MS-B86bl run on ZrAu2Al [P63/mmc, #194], (10-10) surface, 3.8 Å thin film finished: DOS within ~0.2 eV of EF = 1.124 states/eV per atom